Computed values

| Crystal | Case | Method | d(H_ads–Mo_surf), shortest [angstrom] |
|---|---|---|---|
| atomic H on CO-precovered Mo(110) (7.1 CO/nm²) | supercell area of 1.12 nm² | rev-vdW-DF2 | 1.91 |